Relaxed structures from a DFT study of As on O's site at the threading mixed (a+c) dislocation in ZnO (P63mc)

They can include metastable forms and reference structures, such as a clean host or a free molecule. Learned potentials proposed many of the starting structures, and made any amorphous part.

The defect in the dipole's cell (AsO335Zn336, charge -1), relaxed in r2SCAN:
672
Lattice="19.4025 -19.5811 2.2742 19.1206 19.5811 -3.3933 0 0 10.4225" pbc="T T T"
O 21.903 9.299 -1.957
O 17.128 12.099 -1.982
O 23.564 12.123 -1.977
O 20.362 12.099 -1.906
Zn 28.366 7.486 -1.763
O 18.975 14.905 -1.783
O 22.171 14.92 -1.794
O 15.751 15.01 -1.788
Zn 13.838 10.206 -1.665
Zn 26.735 10.247 -1.606
O 20.915 17.716 -1.563
O 17.731 17.749 -1.528
Zn 26.886 4.749 -1.37
Zn 25.157 7.486 -1.425
Zn 17.03 10.195 -1.419
Zn 23.519 10.257 -1.38
Zn 15.491 13.057 -1.428
Zn 25.191 13.054 -1.391
Zn 18.693 7.407 -1.315
Zn 21.949 7.454 -1.282
Zn 20.284 10.22 -1.318
Zn 18.735 13.008 -1.265
Zn 21.973 13.034 -1.263
Zn 23.727 4.689 -1.156
Zn 20.509 4.662 -1.117
Zn 17.409 15.848 -1.087
Zn 20.58 15.826 -1.08
Zn 28.885 2.103 -1.043
Zn 35.757 0.91 -0.914
Zn 32.533 1.292 -0.916
Zn 22.538 1.906 -0.856
Zn 25.722 1.944 -0.928
Zn 19.351 18.64 -0.821
Zn 30.632 -0.522 -0.723
O 32.91 4.763 -0.652
Zn 24.475 -0.876 -0.557
Zn 27.588 -0.763 -0.564
O 8.456 1.935 -0.515
O 11.652 1.879 -0.542
Zn 34.598 3.754 -0.398
O 7.221 4.698 -0.29
As 31.976 -4.114 -0.182
Zn 26.502 -3.65 -0.228
Zn 29.681 -3.395 -0.203
Zn 13.011 0.554 -0.229
O 10.551 4.613 -0.137
O 9.026 7.46 -0.103
Zn 6.856 0.927 0.022
Zn 10.032 0.871 -0.003
O 29.882 4.769 0.03
O 10.694 10.284 0.018
Zn 17.023 -3.751 0.14
Zn 3.661 0.916 0.057
O 12.308 7.365 0.152
O 28.269 7.533 0.202
Zn 5.59 3.731 0.253
Zn 8.836 3.708 0.303
O 13.956 4.388 0.338
O 13.878 10.27 0.329
Zn 31.691 -6.471 0.416
Zn 31.579 3.979 0.443
Zn 7.361 6.533 0.425
O 26.665 10.294 0.362
Zn 12.127 3.564 0.504
O 15.476 7.34 0.477
O 25.119 7.488 0.543
O 12.352 -4.731 0.645
O 26.852 4.714 0.597
Zn 10.594 6.456 0.588
Zn 29.941 6.63 0.625
O 17.063 10.215 0.571
O 23.485 10.284 0.593
O 15.535 13.091 0.562
O 25.127 13.112 0.582
Zn 15.577 -6.579 0.688
O 18.72 7.395 0.671
O 21.948 7.445 0.694
O 20.283 10.241 0.662
O 18.731 13.058 0.722
O 21.94 13.082 0.716
O 10.748 -7.495 0.809
O 17.247 4.535 0.763
O 23.74 4.648 0.818
Zn 12.231 9.255 0.776
Zn 28.336 9.383 0.822
O 33.985 -1.594 0.904
O 28.967 1.976 0.933
O 20.529 4.617 0.867
Zn 13.827 6.308 0.924
Zn 13.83 12.155 0.943
O 17.344 15.904 0.899
O 20.529 15.886 0.902
Zn 14.007 -9.357 0.951
Zn 14.05 -3.91 1.045
O 35.801 1.072 1.068
O 32.578 1.38 1.057
O 19.369 1.823 1.144
O 22.575 1.845 1.126
O 25.784 1.857 1.054
Zn 26.775 6.602 1.085
Zn 15.411 9.235 1.073
Zn 25.125 9.352 1.135
O 7.597 -7.473 1.196
Zn 12.428 -6.593 1.228
O 9.303 -4.698 1.218
O 30.632 -0.547 1.225
O 16.16 1.704 1.166
Zn 28.489 3.851 1.158
Zn 17.08 6.454 1.247
Zn 17.097 12.065 1.244
O 19.281 18.696 1.155
Zn 33.726 -3.488 1.341
Zn 15.579 3.612 1.343
Zn 23.579 6.539 1.318
Zn 18.665 9.28 1.257
Zn 21.912 9.321 1.28
Zn 20.349 12.092 1.324
Zn 23.572 12.126 1.263
Zn 15.745 14.864 1.346
Zn 10.822 -9.346 1.411
O 24.528 -0.952 1.421
O 27.699 -0.919 1.4
Zn 20.347 6.516 1.369
Zn 22.151 14.897 1.448
O 6.216 -4.643 1.484
O 11.326 -1.959 1.515
O 14.912 -1.401 1.537
O 18.11 -1.029 1.539
O 21.327 -0.964 1.467
Zn 35.664 -0.82 1.545
Zn 18.897 3.718 1.54
Zn 25.364 3.746 1.463
Zn 18.941 14.87 1.473
Zn 22.156 3.734 1.563
O 34.527 3.895 1.558
Zn 9.256 -6.582 1.713
O 23.334 -3.751 1.742
O 8.173 -1.832 1.664
Zn 32.501 -0.589 1.652
O 12.966 0.575 1.726
Zn 17.712 17.668 1.735
Zn 20.89 17.676 1.677
Zn 10.953 -3.848 1.77
O 20.122 -3.763 1.84
O 26.592 -3.744 1.756
O 4.984 -1.838 1.771
Zn 24.202 0.957 1.828
Zn 27.451 1.018 1.761
Zn 30.694 1.538 1.806
O 29.943 -3.681 1.903
Zn 17.818 0.899 1.909
Zn 20.988 0.944 1.874
Zn 34.236 1.981 1.867
O 23.359 -14.884 1.97
O 21.899 -6.55 2.01
O 25.142 -6.54 1.961
O 10.051 0.945 1.969
O 3.69 0.961 2.036
O 6.887 0.978 2
O 20.141 -14.889 2.064
O 21.9 -12.115 2.119
O 25.146 -12.1 2.073
O 23.567 -9.328 2.083
O 26.831 -9.308 2.108
O 28.416 -6.496 2.063
O 16.959 -3.89 2.099
Zn 7.836 -3.72 2.1
Zn 26.142 -1.837 2.148
Zn 29.392 -1.736 2.098
Zn 14.851 0.618 2.09
O 20.339 -9.345 2.208
O 18.689 -6.598 2.22
Zn 22.946 -1.851 2.173
O 5.614 3.777 2.236
O 16.98 -14.835 2.281
O 18.691 -12.095 2.305
Zn 4.656 -3.724 2.253
Zn 19.754 -1.862 2.251
Zn 13.043 -1.459 2.333
Zn 9.831 -0.977 2.348
O 31.377 3.69 2.294
O 8.879 3.773 2.292
Zn 19.86 -18.691 2.398
O 31.69 -6.38 2.449
Zn 24.963 -4.634 2.444
Zn 16.579 -1.98 2.36
Zn 6.604 -0.923 2.445
O 7.379 6.568 2.406
O 17.113 -9.334 2.493
Zn 21.754 -4.649 2.498
Zn 28.255 -4.569 2.5
Zn 3.401 -0.933 2.513
O 12.21 3.664 2.507
Zn 21.773 -15.875 2.571
O 15.485 -12.081 2.646
Zn 23.535 -7.443 2.649
Zn 33.05 4.661 2.61
O 10.636 6.492 2.576
O 29.853 6.542 2.592
Zn 18.588 -15.895 2.706
Zn 23.537 -13.055 2.682
Zn 25.2 -10.236 2.713
Zn 26.772 -7.411 2.665
O 15.487 -6.55 2.652
Zn 18.625 -4.698 2.696
Zn 11.735 1.734 2.677
Zn 5.299 1.884 2.723
Zn 8.5 1.87 2.719
Zn 20.327 -13.072 2.793
Zn 21.983 -10.264 2.77
Zn 28.431 -10.245 2.805
Zn 20.349 -7.472 2.785
Zn 30.01 -7.391 2.843
Zn 2.106 1.867 2.773
O 12.272 9.263 2.773
O 28.262 9.326 2.788
O 13.919 -9.31 2.916
O 13.846 -3.668 2.903
Zn 7.243 4.67 2.937
O 13.882 6.309 2.927
O 13.881 12.158 2.946
Zn 18.781 -10.255 2.973
Zn 31.567 -4.456 2.964
Zn 17.154 -13.04 3.054
O 12.314 -12.05 3.12
Zn 17.164 -7.47 3.092
O 28.357 3.707 3.128
Zn 10.538 4.571 3.076
O 26.699 6.526 3.053
Zn 9.002 7.452 3.117
O 15.452 9.227 3.068
O 25.081 9.318 3.104
O 12.333 -6.508 3.196
Zn 15.501 -4.662 3.197
O 17.115 6.419 3.236
O 18.679 9.273 3.241
Zn 10.633 10.278 3.238
O 17.099 12.1 3.236
O 23.555 12.128 3.235
Zn 15.594 -10.246 3.327
O 33.501 -3.558 3.285
O 15.645 3.533 3.349
Zn 30.036 4.716 3.274
O 20.343 6.476 3.348
O 23.538 6.487 3.292
O 21.898 9.302 3.255
O 20.347 12.107 3.304
O 15.61 14.955 3.347
O 10.735 -9.282 3.377
O 25.286 3.664 3.435
Zn 12.243 7.354 3.361
Zn 28.359 7.491 3.449
O 22.139 14.927 3.425
Zn 13.992 -12.995 3.49
O 35.569 -0.798 3.515
O 18.906 3.652 3.528
O 22.121 3.664 3.543
Zn 13.843 4.39 3.521
Zn 13.819 10.247 3.54
O 18.892 14.918 3.456
Zn 14.005 -7.468 3.562
O 32.45 -0.574 3.618
Zn 26.731 10.25 3.606
O 9.166 -6.507 3.68
O 10.807 -3.711 3.732
O 27.356 0.93 3.742
Zn 15.414 7.332 3.69
O 17.655 17.707 3.711
O 20.878 17.715 3.657
Zn 12.41 -10.215 3.78
O 24.133 0.872 3.808
O 30.623 1.36 3.776
O 34.235 2.094 3.845
Zn 26.883 4.745 3.843
Zn 25.154 7.486 3.786
Zn 17.024 10.193 3.798
Zn 23.516 10.259 3.832
Zn 15.455 13.032 3.814
Zn 25.186 13.055 3.821
Zn 12.517 -4.676 3.896
O 17.776 0.825 3.884
O 20.941 0.865 3.852
Zn 18.692 7.409 3.898
Zn 21.949 7.455 3.929
Zn 20.279 10.225 3.894
Zn 18.716 13.007 3.949
Zn 33.928 -1.679 4.028
O 14.771 0.565 4.049
Zn 17.209 4.591 3.973
Zn 21.963 13.036 3.952
Zn 10.844 -7.45 4.056
O 7.74 -3.638 4.072
O 22.894 -1.922 4.15
O 26.092 -1.914 4.123
O 29.293 -1.841 4.081
Zn 20.51 4.661 4.094
Zn 23.73 4.684 4.053
Zn 17.249 15.807 4.128
Zn 20.528 15.823 4.131
O 4.589 -3.659 4.23
O 19.7 -1.939 4.227
Zn 28.883 2.105 4.182
O 16.58 -2.109 4.334
O 12.954 -1.326 4.295
O 9.736 -0.885 4.333
Zn 35.792 0.976 4.338
Zn 32.539 1.316 4.328
Zn 25.736 1.925 4.276
O 19.887 -18.623 4.379
Zn 7.637 -7.46 4.442
O 24.914 -4.679 4.425
O 6.524 -0.848 4.424
Zn 16.146 1.846 4.377
Zn 19.348 1.899 4.37
Zn 22.545 1.902 4.354
Zn 19.286 18.619 4.385
Zn 9.335 -4.725 4.468
O 21.684 -4.697 4.471
O 28.211 -4.621 4.501
O 3.334 -0.87 4.491
Zn 30.649 -0.522 4.469
O 21.785 -15.824 4.55
O 23.5 -7.456 4.625
Zn 27.655 -0.822 4.605
O 32.919 4.786 4.563
O 18.584 -15.805 4.68
O 23.537 -13.02 4.659
O 21.952 -10.247 4.742
O 25.196 -10.222 4.693
O 26.769 -7.425 4.653
O 18.522 -4.762 4.661
Zn 6.21 -4.663 4.728
Zn 21.306 -0.891 4.695
Zn 24.496 -0.884 4.653
O 2.049 1.917 4.749
O 5.25 1.938 4.7
O 8.459 1.936 4.697
O 11.654 1.88 4.669
O 20.306 -13.027 4.766
O 28.449 -10.238 4.793
O 20.281 -7.488 4.753
O 30.028 -7.418 4.843
Zn 11.247 -2.081 4.758
Zn 14.884 -1.312 4.769
Zn 18.095 -0.915 4.763
Zn 34.601 3.777 4.81
O 18.724 -10.245 4.941
Zn 8.136 -1.882 4.898
O 7.224 4.699 4.922
O 17.101 -12.992 5.018
O 31.547 -4.497 5.034
Zn 23.303 -3.684 4.968
Zn 26.523 -3.669 4.962
Zn 4.955 -1.875 5.008
Zn 13.012 0.555 4.981
O 17.065 -7.508 5.058
Zn 20.12 -3.68 5.073
Zn 29.742 -3.523 5.078
O 10.553 4.615 5.075
O 9.028 7.462 5.108
Zn 18.331 -17.694 5.153
Zn 23.408 -14.908 5.206
Zn 21.905 -6.493 5.247
Zn 25.119 -6.488 5.194
O 15.336 -4.77 5.152
Zn 6.861 0.928 5.235
Zn 10.035 0.871 5.209
O 29.86 4.792 5.238
O 10.689 10.294 5.234
Zn 20.219 -14.912 5.305
Zn 25.158 -12.098 5.305
O 15.508 -10.265 5.292
Zn 23.578 -9.298 5.318
Zn 26.81 -9.284 5.334
Zn 28.358 -6.442 5.294
Zn 3.67 0.917 5.272
Zn 21.944 -12.112 5.358
Zn 17.022 -3.749 5.351
O 12.308 7.372 5.362
O 28.262 7.543 5.414
Zn 17.081 -14.879 5.529
O 13.889 -13.035 5.453
Zn 18.764 -12.104 5.55
Zn 20.379 -9.317 5.45
O 13.894 -7.517 5.525
Zn 18.728 -6.539 5.465
Zn 5.594 3.732 5.466
Zn 8.839 3.709 5.515
O 13.956 4.393 5.549
O 13.867 10.303 5.534
Zn 31.589 -6.476 5.558
Zn 33.276 -3.723 5.555
Zn 31.564 4.034 5.64
Zn 7.363 6.534 5.637
O 26.66 10.298 5.574
O 12.318 -10.261 5.745
Zn 17.182 -9.34 5.737
Zn 12.128 3.565 5.715
O 15.471 7.353 5.686
O 26.849 4.72 5.808
Zn 10.597 6.459 5.8
Zn 29.935 6.65 5.841
O 25.115 7.492 5.753
O 17.052 10.237 5.785
O 23.48 10.288 5.804
O 15.495 13.142 5.805
O 25.122 13.115 5.794
Zn 15.576 -12.124 5.889
Zn 15.575 -6.576 5.898
O 12.35 -4.728 5.857
O 18.715 7.406 5.883
O 21.943 7.451 5.904
O 20.277 10.248 5.872
O 18.717 13.061 5.93
O 21.931 13.084 5.928
O 10.745 -7.491 6.021
O 33.804 -1.869 6.047
O 17.244 4.541 5.973
O 23.732 4.655 6.027
Zn 12.233 9.263 5.983
Zn 28.332 9.391 6.035
O 20.524 4.623 6.078
Zn 13.827 6.313 6.135
O 17.226 15.88 6.116
O 20.492 15.886 6.111
Zn 14.005 -9.353 6.162
O 28.969 1.986 6.153
Zn 13.795 12.188 6.174
Zn 14.049 -3.905 6.257
O 35.769 0.956 6.313
O 32.604 1.283 6.296
O 22.568 1.851 6.336
O 25.767 1.874 6.256
Zn 26.771 6.608 6.296
Zn 15.399 9.253 6.279
Zn 25.12 9.356 6.346
Zn 12.415 -12.104 6.367
O 7.591 -7.47 6.407
Zn 12.425 -6.59 6.439
O 9.297 -4.696 6.431
O 30.616 -0.555 6.414
O 16.158 1.706 6.376
O 19.365 1.827 6.354
Zn 28.488 3.861 6.375
O 19.242 18.686 6.361
Zn 17.075 6.462 6.456
Zn 23.574 6.545 6.529
Zn 18.654 9.293 6.468
Zn 21.905 9.327 6.49
Zn 17.068 12.098 6.451
Zn 20.335 12.102 6.537
Zn 23.564 12.13 6.475
Zn 10.818 -9.343 6.621
O 24.509 -0.943 6.63
O 27.642 -0.879 6.571
Zn 15.578 3.615 6.554
Zn 20.341 6.523 6.579
Zn 15.564 14.934 6.626
O 6.202 -4.64 6.698
O 11.322 -1.958 6.726
O 14.909 -1.401 6.748
O 18.106 -1.027 6.75
O 21.318 -0.961 6.676
Zn 35.48 -0.967 6.727
Zn 18.894 3.722 6.75
Zn 25.356 3.757 6.671
Zn 18.877 14.886 6.656
Zn 22.125 14.905 6.653
Zn 22.151 3.739 6.773
O 34.532 3.863 6.765
Zn 9.252 -6.58 6.925
O 8.165 -1.831 6.877
Zn 32.477 -0.691 6.877
O 12.964 0.575 6.937
Zn 17.655 17.665 6.91
Zn 20.862 17.677 6.878
Zn 10.949 -3.847 6.982
O 23.318 -3.747 6.951
O 26.55 -3.729 6.953
O 4.967 -1.837 6.987
Zn 24.194 0.964 7.038
Zn 27.43 1.044 6.959
Zn 30.711 1.523 7
O 18.271 -17.641 7.128
O 20.116 -3.762 7.05
O 29.777 -3.581 7.07
Zn 17.815 0.901 7.12
Zn 20.984 0.946 7.083
Zn 34.238 1.95 7.078
O 23.366 -14.88 7.182
O 21.899 -6.549 7.222
O 25.142 -6.537 7.176
O 10.048 0.945 7.18
O 6.881 0.977 7.213
O 20.155 -14.877 7.276
O 21.907 -12.111 7.33
O 25.15 -12.098 7.286
O 23.57 -9.326 7.294
O 26.832 -9.305 7.32
O 28.418 -6.475 7.291
O 16.957 -3.889 7.31
Zn 7.827 -3.72 7.312
Zn 29.306 -1.637 7.303
Zn 14.849 0.619 7.301
O 3.679 0.958 7.251
O 20.341 -9.343 7.419
O 18.69 -6.596 7.431
Zn 22.934 -1.849 7.383
Zn 26.121 -1.823 7.358
O 5.61 3.776 7.449
O 16.99 -14.823 7.494
O 18.697 -12.09 7.517
Zn 4.636 -3.725 7.466
Zn 19.749 -1.861 7.462
Zn 13.039 -1.457 7.544
O 31.384 3.673 7.476
O 8.876 3.773 7.504
Zn 19.877 -18.682 7.614
O 31.661 -6.378 7.567
Zn 16.576 -1.979 7.571
Zn 9.825 -0.978 7.559
O 7.379 6.57 7.619
O 17.115 -9.331 7.704
Zn 21.744 -4.649 7.711
Zn 24.938 -4.631 7.655
Zn 28.163 -4.561 7.734
Zn 31.37 -4.46 7.705
Zn 3.374 -0.937 7.724
Zn 6.592 -0.924 7.656
O 12.208 3.663 7.718
Zn 21.782 -15.87 7.786
Zn 33.059 4.639 7.819
O 10.634 6.489 7.786
O 29.86 6.532 7.806
Zn 18.604 -15.87 7.928
Zn 23.541 -13.053 7.895
O 15.49 -12.071 7.855
Zn 25.201 -10.234 7.927
Zn 23.534 -7.443 7.862
Zn 26.771 -7.412 7.88
O 15.487 -6.549 7.863
Zn 18.621 -4.697 7.908
Zn 11.732 1.733 7.888
Zn 5.29 1.882 7.934
Zn 8.496 1.869 7.93
Zn 20.333 -13.062 8.008
Zn 21.985 -10.26 7.982
Zn 28.43 -10.245 8.019
Zn 20.349 -7.471 7.997
Zn 2.087 1.856 7.984
O 12.281 9.25 7.979
O 28.266 9.322 8.001
O 13.92 -9.306 8.127
Zn 30.006 -7.391 8.087
O 13.845 -3.667 8.116
Zn 7.24 4.671 8.148
O 13.884 6.303 8.138
Zn 18.783 -10.25 8.185
O 13.942 12.097 8.175
Zn 17.158 -13.029 8.265
O 12.313 -12.044 8.333
Zn 17.164 -7.467 8.303
O 28.365 3.717 8.342
Zn 10.536 4.569 8.287
O 26.702 6.529 8.264
Zn 9.003 7.455 8.329
O 15.473 9.206 8.273
O 25.085 9.317 8.315
O 12.332 -6.507 8.407
Zn 15.5 -4.661 8.409
O 17.121 6.412 8.445
Zn 10.65 10.278 8.447
Zn 15.596 -10.238 8.539
Zn 30.058 4.703 8.489
O 23.539 6.49 8.503
O 18.685 9.269 8.451
O 10.732 -9.278 8.588
O 15.645 3.531 8.56
O 25.284 3.676 8.644
O 20.344 6.476 8.559
Zn 12.244 7.346 8.572
Zn 13.997 -12.973 8.706
O 33.128 -3.729 8.689
O 35.45 -0.883 8.705
O 18.907 3.65 8.739
Zn 13.842 4.385 8.732
Zn 14.005 -7.464 8.774
O 32.423 -0.623 8.839
O 22.121 3.667 8.754
O 9.163 -6.505 8.892
O 10.804 -3.711 8.944
O 27.334 0.96 8.946
Zn 15.42 7.319 8.901
Zn 12.409 -10.207 8.991
O 24.126 0.88 9.02
O 30.62 1.354 8.972
Zn 12.515 -4.674 9.107
O 17.775 0.824 9.096
O 20.939 0.865 9.063
O 34.229 2.076 9.052
Zn 17.21 4.587 9.185
Zn 10.842 -7.447 9.268
O 7.734 -3.638 9.283
O 26.071 -1.902 9.337
O 29.194 -1.729 9.269
O 14.77 0.564 9.26
O 4.575 -3.659 9.441
O 19.696 -1.94 9.439
O 22.884 -1.924 9.362
Zn 33.826 -1.788 9.351
O 16.578 -2.11 9.546
O 12.952 -1.325 9.506
O 9.732 -0.886 9.544
O 19.869 -18.644 9.593
O 24.913 -4.677 9.637
O 6.517 -0.849 9.635
Zn 16.145 1.845 9.589
Zn 19.346 1.898 9.582
Zn 7.633 -7.456 9.654
Zn 9.331 -4.723 9.679
O 21.684 -4.7 9.684
O 28.202 -4.585 9.732
O 3.317 -0.873 9.701
O 21.778 -15.833 9.764
O 23.508 -7.456 9.838
O 18.573 -15.842 9.901
O 23.536 -13.021 9.872
O 25.203 -10.217 9.906
O 26.796 -7.41 9.866
O 18.522 -4.765 9.873
Zn 6.199 -4.66 9.938
Zn 21.299 -0.89 9.908
O 5.243 1.936 9.911
O 20.302 -13.039 9.981
O 21.954 -10.25 9.955
O 28.457 -10.232 10.006
O 20.284 -7.491 9.965
Zn 11.245 -2.08 9.969
Zn 14.882 -1.313 9.98
Zn 18.092 -0.915 9.975
O 2.034 1.911 9.96
O 30.09 -7.408 10.085
Zn 8.131 -1.881 10.108
O 17.099 -13.005 10.229
O 18.724 -10.251 10.153
Zn 23.3 -3.684 10.183
Zn 4.943 -1.874 10.215
O 17.066 -7.512 10.27
Zn 20.12 -3.682 10.285
Zn 18.296 -17.741 10.363
Zn 23.402 -14.911 10.417
Zn 25.132 -6.489 10.403
O 15.338 -4.773 10.363
Zn 20.207 -14.927 10.517
Zn 25.158 -12.095 10.516
O 15.508 -10.273 10.504
Zn 23.579 -9.299 10.53
Zn 26.818 -9.274 10.547
Zn 21.909 -6.497 10.458
Zn 28.401 -6.427 10.5
Zn 21.94 -12.117 10.57
Zn 17.078 -14.893 10.74
O 13.893 -13.051 10.667
Zn 20.379 -9.32 10.662
O 13.896 -7.52 10.737
Zn 18.729 -6.542 10.676
Zn 18.761 -12.11 10.762
Zn 17.182 -9.344 10.95
O 12.32 -10.268 10.955
Zn 15.577 -12.131 11.104
Zn 12.422 -12.111 11.579
O 18.241 -17.672 12.335
